* Ti4MnBi2 in I4/mcm: DFT-r2SCAN density of states at the Fermi energy including spin-orbit interaction 0.41 per eV per atom
* NbMoS4 in Pm: r2SCAN+rVV10 shifted to the HSE06 gap index of refraction at 589 nm for light polarized perpendicular to the ab-plane 2.57, refractive index for 589 nm light polarised parallel to the a-axis 3.26, refractive index for 589 nm light polarised parallel to the b-axis 3.50